Simulation summary

clean Ir(111), surface Ir atom (bonded to 9 Ir, and to Cl and Nb of the adsorbate; 0.1 Å above the adsorbate-free surface's top heavy atom; one of 2 alike) beside intact adsorbed NbCl5, surface concentration Γ = 0.98 nm⁻²; r2SCAN ΔSCF on r2SCAN+rVV10 geometries (remark: its lab check passed, but had no case like this); Ir 4f7/2 core-level binding energy relative to E_F (calibrated against one experimental peak) 60.56 eV; binding energy offset of the iridium 4f7/2 photoemission peak from the substrate's own peak -0.25 eV; Ir 4f7/2 XPS shift due to initial-state effects, measured from the substrate's own peak -0.30 eV; screening component of the substrate-referenced iridium 4f7/2 binding-energy shift 0.05 eV